Calculated properties

| crystal | system | theory | remark | result |
|---|---|---|---|---|
| gaseous SiF3(OPh) | name: trifluoro(phenoxy)silane | G0W0@ωB97X-D3(BJ)//ωB97X-D3(BJ) | not checked against measurements | IE of occupied level 26, numbered from the top with degenerate levels merged 38.9 eV |
| GaN | Sn at the Ga position paired with a Ga vacancy, charge 0, spin 1, about Cs symmetry, nucleus: N with 3 Ga at 1.87 to 1.88 Å, 3.51 Å from the atom with the most spin | DD-PBE0 on HSE06 geometries | - | isotropic hyperfine parameter A_iso of ¹⁴N 3.92 MHz; ¹⁴N dipolar HFCC A_dip (A∥ = A_iso + 2A_dip) 1.64 MHz; quadrupolar coupling constant CQ for nitrogen-14 -1.83 MHz; site spin magnetisation (Voronoi-cell integration) 0.066 electrons |
| dried amorphous SiO2, with strained, exposed Si and 1.4 free OH per nm² | C atom (bonded to 3 H and O; one of 3 alike) of intact adsorbed Si(nPr)(OMe)3, coverage 0.69 per nm² | HSE06 ΔSCF on r²SCAN+rVV10 geometries | not checked against measurements; one small patch, and a learned potential made the glass; the surface is metastable, as it has a lower form | core-level C 1s binding-energy shift (relative to C bonded to 3 H and O in gaseous Si(nPr)(OMe)3, a mean over 3 such atoms) 0.71 eV |
| a 5-layer stack of H-MoTe2 in AbA BcB AbA CaC AbA stacking | sites lettered from the bottom, anions in capitals | rev-vdW-DF2 | not checked against measurements | electrostatic potential offset of layer 2 relative to layer 1 (averaged over each layer's atoms, layers labelled from the bottom) -43.0 mV; electrostatic potential offset of layer 3 relative to layer 2 (averaged over each layer's atoms, layers labelled from the bottom) 54.0 mV; electrostatic potential offset of layer 4 relative to layer 3 (averaged over each layer's atoms, layers labelled from the bottom) 55.5 mV; electrostatic potential offset of layer 5 relative to layer 4 (averaged over each layer's atoms, layers labelled from the bottom) -62.7 mV |
| CH3CH2OH(ads) → CH3CHOH(ads) + H(ads) on Me-amd-precovered (3.1 nm⁻²) Ru(0001) | 1.59 nm² cell, Me-amd: N,N'-dimethylacetamidinate | r²SCAN+rVV10//rev-vdW-DF2 | the same calculation in rev-vdW-DF2 missed its lab check on clean surfaces' barriers; it binds differently on the clean surface; the clean surface's cell may differ in width | TS energy shift, covered minus clean surface, gas-referenced 0.80 eV |
| amorphous oxide with a metal composition of In:Ga:Zn = 5:1:3 | In atom (bonded to 6 O; 2.61 Å from the defect) at interstitial H (charge -1; as a hydroxyl; nearest metals In at 2.5 Å, In at 2.5 Å, Zn at 2.5 Å, In at 2.6 Å and In at 2.7 Å) | LAK on r²SCAN geometries | such values missed their lab check, which had only other elements; a learned potential made the glass; it may ionize in a larger cell; metals trap two of the electrons, and in HSE06 such forms are almost never as stable as charge +1; includes a lasting rearrangement of the glass | ¹¹⁵In NQCC (C_Q) 105 MHz |
| clean rutile GeO2(110) | ordered monolayer of the amine C6H7N (R-NH2 → RNH2*, R = phenyl), Γ = 4.2 molecules nm⁻², 3/cell | rev-vdW-DF2 | sensitive to the slab's thickness; not every molecule is bonded to the surface | average number of bonds formed with the substrate 0.67 per molecule; mean bonding distance between nitrogen in the molecule and germanium in the surface 2.11 angstrom |
| low-density amorphous structure of InGaZnO4 at 5.53 grams per cubic centimetre | O atom (bonded to 1 In and 2 Ga; 3.13 Å from the defect) at an O vacancy holding two H (charge 0; as two H on metals; the missing O was bonded to 3 In and 1 Ga; nearest metals Ga at 1.9 Å, In at 2.3 Å, In at 2.4 Å, In at 2.8 Å and Zn at 3.3 Å) | r2SCAN | such values missed their lab check; a learned potential made the glass; includes a lasting rearrangement of the glass | ¹⁷O QCC (C_Q) 4.21 MHz; electric field gradient asymmetry parameter 0.69 |
| AlN, layered hexagonal, buckling suppressed by constraint, cation-site dopants Be (8.33%) and Ge (8.33%) | fully relaxed Al40Be4Ge4N48 supercell, one special quasi-random structure | HSE06 on r²SCAN+rVV10 geometries | this method missed its lab check | calculated VBM–CBM gap (counting any defect levels) 3.74 eV |
| β-Si3N4(0001) surface with 6.0 NH2/nm² and 6.0 NH/nm² | reaction N-H* + BMe3 → N-BMe2* + CH4 (first ligand exchange), in-plane supercell area of 1.50 nm² | transition-state theory on rev-vdW-DF2//r²SCAN+rVV10 | r2SCAN+rVV10 missed its lab check on barriers | log10 k for the surface reaction of the adsorbed reactant (k in s⁻¹, 300 °C) 1.4; log10 k for the surface reaction of the adsorbed reactant (k in s⁻¹, 400 °C) 3.2 |
| amorphous oxide with a metal composition of In:Ga:Zn = 2:3:1 | In atom (bonded to 6 O; 3.41 Å from the defect) at interstitial H (charge +1; as a hydroxyl; nearest metals Ga at 2.4 Å, Ga at 2.5 Å, Ga at 2.9 Å, Ga at 2.9 Å and In at 3.4 Å) | HSE06 on r²SCAN geometries | such values missed their lab check, which had only other elements; a learned potential made the glass | ¹¹⁵In NQCC (C_Q) 158 MHz |
| amorphous In-Ga-Zn oxide (In:Ga:Zn = 1:2:1) | O atom (neighbours Ga at 1.79 Å (which has 4 O), In at 2.03 Å (4 O), Zn at 2.12 Å (4 O); 2.84 Å from the defect) at interstitial H (charge -1; as H on metal; nearest metals Ga at 1.7 Å, In at 2.1 Å, Zn at 3.5 Å, Ga at 3.6 Å and Ga at 3.8 Å) | r²SCAN ΔSCF | not checked against measurements; a learned potential made the glass; usually not the lowest form at this charge; includes a lasting rearrangement of the glass; without the cell's charged background, about 0.2 eV higher per unit of positive charge | oxygen 1s core-level binding energy minus its mean value in the film without defects -0.42 eV |
| H/Si(110) at a coverage of one H on every top-layer Si atom | etch step (*Si)(*SiH)Si(OH)2 + HF(g) → (*SiH)SiF(OH)2 + *SiH (HF breaking the Si-Si back bond; once the site has reacted with 1 H2O), simulation cell of 1.25 nm² | r²SCAN+rVV10 | so low a frequency is only rough | lower bound on the magnitude of the TS imaginary frequency 140 cm⁻¹ |
| reaction Mo((CH3)3CN)2(N(CH3)2)2* → Mo((CH3)3CN)2(N(CH3)2)* + N(CH3)2* on Mo(110) precovered with 24.0 B per nm² | in-plane cell area 1.75 nm² | rev-vdW-DF2 | this method missed its lab check on clean surfaces' barriers; the search may have missed a lower arrangement of the layer | Ea from the adsorbed reactant 0.32 eV; Ea,app (from the gas-phase reactant) -3.96 eV; TS energy shift, covered minus clean surface, gas-referenced 0.01 eV |
| O vacancy with added S near the interface of SiO2 on the polar faces of 4H-SiC | d = 0.7 Å into a-SiO2 from interface 2, 4H-SiC(000-1) C face / a-SiO2 | r2SCAN | one site in one model; not checked against measurements | passivation reaction energy (negative if exothermic) exchanging atoms with orthorhombic S8 (Fermi level at mid-gap of 4H-SiC) -0.65 eV; passivation reaction energy (negative if exothermic) from H2S, releasing H2 (Fermi level at mid-gap of 4H-SiC) -0.37 eV |
| SiH3CH3(ad) → SiH2CH3(ad) + H(ad) on RuSi(110) (CsCl prototype, Ru/Si-terminated) with CO precoverage 6.2 nm⁻² | in-plane cell area 0.97 nm² | optB88-vdW//rev-vdW-DF2 | the same calculation in rev-vdW-DF2 missed its lab check on clean surfaces' barriers; it may split as it lands | Ea from the adsorbed reactant 0.66 eV |